- Y4AsP2Se (P2/m), -0.75% biaxial strain in the (001) plane: PET-OMat-S (machine-learned potential) average volume per atom 23.3 Å³/atom
- trigonal Sc₂HfPt₂ (P-3m1, no. 164): PBEsol average volume per atom 20.0 Å³/atom
- rhombohedral NaAgYInI₆ (R3, no. 146): PBEsol average volume per atom 37.9 Å³/atom
- trigonal Pb₂Be₄S₃Se₃ (P3m1, no. 156): HISS+SOC average volume per atom 21.0 Å³/atom
- rhombohedral ZnSiAs₂ (R3m, no. 160), at 4.5 GPa: r²SCAN average volume per atom 20.6 Å³/atom
- trigonal In₃Ga₃As₄Sb₂ (P3m1, no. 156): PBEsol average volume per atom 27.4 Å³/atom
- chalcopyrite MgGeP₂: PET-OMAD-S (machine-learned potential) average volume per atom 21.9 Å³/atom
- tetragonal SrZrCu₂ (P4/mmm, no. 123): HSE06 average volume per atom 21.6 Å³/atom